Calculations on a Zn atom (bonded to 4 O at 1.88 to 2.17 Å) in amorphous InGaZnO4 of low density (5.24 g/cm³) (defect-free, quenched sample 5) with HSE06 on r²SCAN geometries (remark: such values missed their lab check; a learned potential made the glass) yield a ⁶⁷Zn C_Q of -32.3 MHz.
Calculations on a Zn atom (bonded to 5 O; to 4 O without the defect; 3.62 Å from the defect) at an O vacancy holding one H (charge -1; as H on metal; the missing O was bonded to 3 Ga and 1 Zn; nearest metals Ga at 2.0 Å, Ga at 2.2 Å, Ga at 2.4 Å, Zn at 2.4 Å and Ga at 3.0 Å) in amorphous indium gallium zinc oxide with an atomic ratio of In:Ga:Zn = 1:3:2 with DFT (r2SCAN) (remark: such values missed their lab check; a learned potential made the glass; it may ionize in a larger cell; metals trap two of the electrons, and in HSE06 such forms are almost never as stable as charge +1; includes a lasting rearrangement of the glass) yield a ⁶⁷Zn C_Q of -22.3 MHz and an asymmetry parameter of the nuclear quadrupole interaction of 0.44.
Calculations on a Zn atom (bonded to 4 O; 3.76 Å from the defect) at an O vacancy holding two H (charge +2; as one H on metal and a hydroxyl; the missing O was bonded to 1 In, 1 Ga and 2 Zn; nearest metals Ga at 1.9 Å, Zn at 2.0 Å, Zn at 2.2 Å, In at 3.1 Å and Ga at 3.5 Å) in amorphous indium gallium zinc oxide with an atomic ratio of In:Ga:Zn = 1:3:6 with DFT (r2SCAN) (remark: such values missed their lab check; a learned potential made the glass) yield a ⁶⁷Zn C_Q of -17.0 MHz and an asymmetry parameter of the nuclear quadrupole interaction of 0.58.
With HSE06 on r²SCAN geometries, we obtain for a Zn atom (bonded to 4 O at 1.93 to 1.97 Å) in gallium zinc oxide (amorphous, 1 Ga per 5 Zn) (pristine structure from quench run 2) (remark: such values missed their lab check; a learned potential made the glass) a ⁶⁷Zn C_Q of -6.9 MHz.
Calculations on a Zn atom (bonded to 4 O at 1.95 to 2.00 Å) in amorphous indium gallium zinc oxide with an atomic ratio of In:Ga:Zn = 1:1:2 (pristine structure from quench run 6) with r²SCAN with semicore states (remark: such values missed their lab check; a learned potential made the glass) yield a ⁶⁷Zn C_Q of -6.8 MHz.
With LAK on r²SCAN geometries, we obtain for a Zn atom (neighbours O at 1.92, 1.93 and 1.96 Å; H at 1.64 Å; nearest metal Ga at 2.99 Å; 1.64 Å from the defect) at interstitial H (charge -1; as H on metal; nearest metals Zn at 1.6 Å, In at 1.8 Å, In at 3.2 Å, In at 3.4 Å and Ga at 3.5 Å) in amorphous indium gallium zinc oxide with an atomic ratio of In:Ga:Zn = 2:1:1 (remark: such values missed their lab check; a learned potential made the glass; usually not the lowest form at this charge; includes a lasting rearrangement of the glass) a ⁶⁷Zn C_Q of 11.3 MHz and an asymmetry parameter of the nuclear quadrupole interaction of 0.77.
Calculations on a Zn atom (bonded to 5 O at 2.01 to 2.27 Å) in amorphous indium gallium zinc oxide with an atomic ratio of In:Ga:Zn = 2:1:2 (pristine structure from quench run 1) with r²SCAN with semicore states (remark: such values missed their lab check; a learned potential made the glass) yield a ⁶⁷Zn C_Q of -13.9 MHz.
With DFT (r2SCAN), we obtain for a Zn atom (bonded to 4 O; 2.66 Å from the defect) at interstitial H (charge +1; as a hydroxyl; nearest metals Zn at 2.3 Å, Zn at 2.3 Å, Zn at 2.5 Å, Zn at 2.5 Å and In at 2.6 Å) in indium zinc oxide (amorphous, 1 In per 3 Zn) (remark: such values missed their lab check; a learned potential made the glass) a ⁶⁷Zn C_Q of -5.8 MHz and an asymmetry parameter of the nuclear quadrupole interaction of 0.87.
Calculations on a Zn atom (bonded to 4 O; 2.20 Å from the defect) at interstitial H (charge -1; as a hydroxyl; nearest metals Zn at 2.2 Å, Zn at 2.3 Å, In at 2.5 Å, Zn at 2.7 Å and Zn at 2.9 Å) in amorphous indium gallium zinc oxide with an atomic ratio of In:Ga:Zn = 1:1:4 with DFT (r2SCAN) (remark: such values missed their lab check; a learned potential made the glass; metals trap two of the electrons, and in HSE06 such forms are almost never as stable as charge +1; includes a lasting rearrangement of the glass) yield a ⁶⁷Zn C_Q of -22.4 MHz and an asymmetry parameter of the nuclear quadrupole interaction of 0.45.
With r²SCAN with semicore states, we obtain for a Zn atom (bonded to 4 O at 1.91 to 2.02 Å) in amorphous indium gallium zinc oxide with an atomic ratio of In:Ga:Zn = 2:2:1 (pristine structure from quench run 3) (remark: such values missed their lab check; a learned potential made the glass) a ⁶⁷Zn C_Q of 22.2 MHz.
Calculations on a Zn atom (bonded to 4 O at 1.90 to 2.10 Å) in amorphous indium gallium zinc oxide with an atomic ratio of In:Ga:Zn = 5:1:3 (pristine structure from quench run 3) with r²SCAN with semicore states (remark: such values missed their lab check; a learned potential made the glass) yield a ⁶⁷Zn C_Q of 24.6 MHz.
Calculations on a Zn atom (bonded to 5 O; 3.84 Å from the defect) at an O vacancy holding two H (charge +2; as one H on metal and a hydroxyl; the missing O was bonded to 1 In and 3 Zn; nearest metals Zn at 1.9 Å, Zn at 2.2 Å, In at 2.3 Å, Zn at 2.8 Å and Zn at 3.1 Å) in indium zinc oxide (amorphous, 1 In per 5 Zn) with LAK on r²SCAN geometries (remark: such values missed their lab check; a learned potential made the glass) yield a ⁶⁷Zn C_Q of 24.0 MHz.
Calculations on a Zn atom (neighbours O at 1.92, 2.00, 2.01 and 2.02 Å; nearest metal Zn at 2.86 Å; 3.33 Å from the defect) at an O vacancy (charge +2; the missing O was bonded to 1 In, 1 Ga and 1 Zn; nearest metals Zn at 2.4 Å, Ga at 2.7 Å, In at 2.8 Å, Zn at 3.2 Å and Zn at 3.3 Å) in amorphous indium gallium zinc oxide with an atomic ratio of In:Ga:Zn = 5:1:6 with DFT (r2SCAN) (remark: such values missed their lab check; a learned potential made the glass) yield a ⁶⁷Zn C_Q of 22.8 MHz and an asymmetry parameter of the nuclear quadrupole interaction of 0.28.
Calculations on a Zn atom (with a share of the trapped electrons; neighbours O at 1.96, 2.07 and 2.13 Å; nearest metal Zn at 2.36 Å; 4.11 Å from the defect) at interstitial H (charge -1; as a hydroxyl; nearest metals Zn at 2.4 Å, Ga at 2.4 Å, Zn at 2.4 Å, Zn at 2.7 Å and Zn at 2.7 Å) in gallium zinc oxide (amorphous, 1 Ga per 2 Zn) with DFT (r2SCAN) (remark: such values missed their lab check; a learned potential made the glass; metals trap two of the electrons, and in HSE06 such forms are almost never as stable as charge +1) yield a ⁶⁷Zn C_Q of -24.7 MHz and an asymmetry parameter of the nuclear quadrupole interaction of 0.09.
Calculations on a Zn atom (bonded to 4 O at 1.92 to 2.12 Å) in gallium zinc oxide (amorphous, 1 Ga per 1 Zn) (pristine structure from quench run 2) with HSE06 on r²SCAN geometries (remark: such values missed their lab check; a learned potential made the glass; the sign means little, as η is near 1) yield a ⁶⁷Zn C_Q of -24.0 MHz.
Calculations on a Zn atom (bonded to 4 O; 3.48 Å from the defect) at an O vacancy holding one H (charge +1; as H on metal; the missing O was bonded to 2 In and 2 Zn; nearest metals Zn at 1.9 Å, In at 2.1 Å, In at 2.3 Å, Zn at 2.9 Å and Zn at 3.5 Å) in indium zinc oxide (amorphous, 1 In per 2 Zn) with DFT (r2SCAN) (remark: such values missed their lab check; a learned potential made the glass) yield a ⁶⁷Zn C_Q of -11.6 MHz and an asymmetry parameter of the nuclear quadrupole interaction of 0.64.